Computed values

MgMn2Cr2Se6 (R-3, no. 148), transition: Curie by r²SCAN fit to orders -> mean-field TC from exchange constants fitted to the energies of magnetic configurations 243 K, Curie–Weiss temperature ΘCW from exchange parameters fitted to magnetic orderings 183 K, magnon bandwidth from energy mapping 72 meV, spin wave stiffness coefficient from exchange constants fitted to spin configurations 74 meV Å²
Sc4Fe2AlSi3 (P-1) by r2SCAN -> density ρ 3.93 g cm⁻³, E_hull (compound itself excluded from the hull) 50 meV/atom, cohesive energy 4.91 eV/atom, total density of states (TDOS) at EF 0.57 per eV per atom
KMn2F6 (Fm-3m, no. 225) by r²SCAN+U -> V/N 14.4 A^3/atom
AgBaYSe3 (Cmcm, no. 63) by PBE -> net spin moment 0.00 μB per atom
KNaMn2O4 (P21/m, no. 11) by r²SCAN+U+rVV10 -> heat of formation -1.97 eV/atom
Ba3Hf2GeO9 (P63/mmc, no. 194) by r²SCANh -> computed bandgap 5.13 eV
Rb2NaAlSb2 (Ibam, no. 72) by PBE -> V/N 35.6 A^3/atom
InCr2O4 (Fd-3m) by r2SCAN -> heat of formation -2.04 eV/atom